Calculated properties

With r²SCAN, we obtain for Na on Si's site in α-quartz SiO2 (space group P3221) a distance from the Na atom to its nearest neighbour, O (charge +3) of 2.20 Å, a displacement of the Na atom from the lattice site (charge +3) of 2.35 Å, a distance from the Na atom to its nearest neighbour, O (charge +1) of 2.35 Å, a displacement of the Na atom from the lattice site (charge +1) of 1.99 Å, a distance from the Na atom to its nearest neighbour, O (charge 0) of 2.23 Å and a displacement of the Na atom from the lattice site (charge 0) of 1.73 Å.

With HSE, we obtain for migration of the W interstitial in wurtzite AlN (space group P63mc) (path: the lowest for long-range travel within one plane, charge +2) (remark: the supercell may bias an open shell's anisotropy; not checked against measurements) a lowest principal value of the saddle's elastic dipole less the ground state's orientation average (positive if it expands the crystal) of 0.0 eV, a middle principal value of the saddle's elastic dipole less the ground state's orientation average (positive if it expands the crystal) of 11.0 eV and a highest principal value of the saddle's elastic dipole less the ground state's orientation average (positive if it expands the crystal) of 15.7 eV.

Calculations on an isolated Se⁰–Se⁰ atom pair (lowest electronic state obtained, classical binary collision, repulsive part of the potential only, energy in the centre-of-mass frame) with scalar-relativistic ωB97M-V (remark: not checked against measurements) yield a momentum-transfer cross section (at 100 eV) of 4.20 Å², a momentum-transfer cross section (at 300 eV) of 2.57 Å², a momentum-transfer cross section (at 1000 eV) of 1.41 Å² and a momentum-transfer cross section (at 3000 eV) of 0.737 Å².

Calculations on the etch step (*Si)2(*SiCl)Si• + F2(g) → (*Si)2(*SiCl)SiF + F(g) (the dangling bond taking F from F2) on Cl-terminated Si(100)-(2×1), one Cl per dimer atom (1.18 nm^2 surface supercell) with HSE06-D3(BJ)//r2SCAN+rVV10 with a CCSD(T) cluster correction (remark: not checked against measurements; its electronic state is in doubt; other bonds change too) yield a reaction energy (from the separated reactants to the adsorbed products, before desorption) of -7.56 eV and a desorption energy of the gaseous product of 3.34 eV.

With r²SCAN, we obtain for an In atom (bonded to 5 O; 3.83 Å from the defect) at an O vacancy holding one H (charge -1; as H on metal; the missing O was bonded to 2 Ga and 1 Zn; nearest metals Ga at 1.4 Å, Ga at 1.4 Å, Zn at 1.9 Å, Ga at 3.8 Å and In at 3.8 Å) in amorphous InGaZnO4 of low density (5.24 g/cm³) (remark: such values missed their lab check, which had only other elements; a learned potential made the glass; metals trap two of the electrons, and in HSE06 such forms are almost never as stable as charge +1) a quadrupole coupling C_Q of ¹¹⁵In of 260 MHz and a field-gradient asymmetry η of 0.37.

Calculations on a surface Al atom (bonded to 6 Ni and 2 Al, and to O of the adsorbate; 0.2 Å above the adsorbate-free surface's top heavy atom) beside intact adsorbed acetic acid on bare, unpassivated (110) NiAl (adsorbed at a surface density of 1.08 × 10¹⁴ per cm²) with RPBE ΔSCF on r2SCAN+rVV10 geometries (remark: its lab check passed, but had no case like this; at best metastable, as a reacted form is lower) yield a core-level Al 2p3/2 binding-energy shift (relative to the substrate's own line) of 0.49 eV.

With DFT-LDA, we obtain for ferroelectric orthorhombic (Pca2_1) ZrO2 with 6.25% uncompensated oxygen vacancies (per O site) (Zr32O60 cell, zero applied stress, homogeneous P reversal with polar → spacer and spacer → polar layer transformation) (remark: not checked against measurements; an electronic state is unsure; a structure has almost no gap, so the k-mesh may be too coarse) an energy of the reversed state relative to the start, with the dopants left in place of 27.2 meV per formula unit.

Calculations on the reaction CH3NCH* → CH3N* + CH* on Mo/Si-terminated tetragonal MoSi2(110) with r2SCAN+rVV10//rev-vdW-DF2 (remark: not checked against measurements) yield a reaction energy (each species adsorbed separately) of -1.16 eV.

With r2SCAN-D4//ωB97X-D3(BJ), we obtain for gas-phase dissociative attachment (e + MoBr2(CO)3 → CO + MoBr2(CO)2⁻) (remark: not checked against measurements; a ground state's spin is unsure) a thermochemical threshold energy at 0 K of -1.77 eV.

With r²SCAN, we obtain for a Zn atom (bonded to 4 O; 3.92 Å from the defect) at interstitial H (charge -1; as H on metal; nearest metals Zn at 1.6 Å, Zn at 1.8 Å, Zn at 2.3 Å, Zn at 3.1 Å and In at 3.3 Å) in a-InZnO (In:Zn = 1:2) (remark: such values missed their lab check; a learned potential made the glass; usually not the lowest form at this charge; includes a lasting rearrangement of the glass) a quadrupole coupling C_Q of ⁶⁷Zn of -22.8 MHz and a field-gradient asymmetry η of 0.37.

Calculations on an In atom (with a share of the trapped electrons; neighbours O at 2.12, 2.13, 2.17, 2.23 and 2.28 Å; nearest metal Zn at 2.82 Å; 2.1 Å from the defect) at an O vacancy (charge 0; the missing O was bonded to 3 In and 1 Zn; nearest metals Zn at 1.9 Å, In at 2.1 Å, In at 2.2 Å, In at 2.7 Å and Zn at 3.3 Å) in a-InZnO (In:Zn = 1:1) with r2SCAN ΔSCF (remark: not checked against measurements; a learned potential made the glass; the structure isn't a minimum in HSE06; it may ionize in a larger cell) yield a core-level In 3d binding-energy shift (relative to its element's mean in the defect-free film) of -0.26 eV.

With ωB97M-V//ωB97X-D3(BJ), we obtain for gaseous AsCl2(NEt2) (name: dichloro(diethylamino)arsine) (remark: not checked against measurements) a vertical ionization energy of 8.87 eV, an adiabatic electron affinity of 1.35 eV and an anion vertical detachment energy of 3.15 eV.

With r²SCAN, we obtain for an Rb atom dissolved interstitially in amorphous Al2O3 (in charge state +1, mean value across supercells) (remark: a learned potential made the glass) a Bader charge of Rb (at the start of migration) of 0.82 e, a net spin moment (at the start of migration) of 0 μB, a distance from Rb to its nearest atom (at the start of migration) of 2.61 Å and a strain energy of the glass (at the start of migration) of 0.72 eV.

Calculations on the reaction [Zn(H2O)6]²⁺ + C3H5O3⁻ ⇌ [Zn(C3H5O3)(H2O)5]⁺ + H2O in aqueous solution (ligand, in any protonation state: L-lactate) with LC-ωPBE-D3(BJ)/SMD//B3LYP-D4 with no outer waters (remark: the same calculation in ωB97M-V/SMD missed its lab check; the method's mean absolute error on like measurements is 8.8 log units) yield a log10 of the binding constant at 25 °C of 5.1.

Calculations on Hf vacancy in HfSi (space group Pnma) with r²SCAN (remark: this method missed its lab check on diffusion in compounds; a lower path may exist) yield a migration barrier (along a) of 4.09 eV, an activation energy of diffusion, formation plus migration (along a, stoichiometric crystal at 300 °C) of 6.35 eV, a migration barrier (along c) of 4.09 eV and an activation energy of diffusion, formation plus migration (along c, stoichiometric crystal at 300 °C) of 6.35 eV.

With optB88-vdW//r2SCAN+rVV10, we obtain for an inhibitor layer of C6H6 (bound by C6H6 → C6H5* + ½ H2) on clean (110) surface of molybdenum (simulation cell cross-section 1.54 nm²) (remark: r2SCAN+rVV10 missed its lab check on layers' densities and losses) a reaction energy per added molecule (from 0 to 0.7 per nm²) of -1.65 eV, a reaction energy per added molecule (from 0.7 to 1.3 per nm²) of -1.45 eV, a reaction energy per added molecule (from 1.3 to 2 per nm²) of -1.43 eV, a reaction energy per added molecule (from 2 to 2.6 per nm²) of -1.08 eV and a reaction energy per added molecule (from 2.6 to 3.3 per nm²) of 0.78 eV.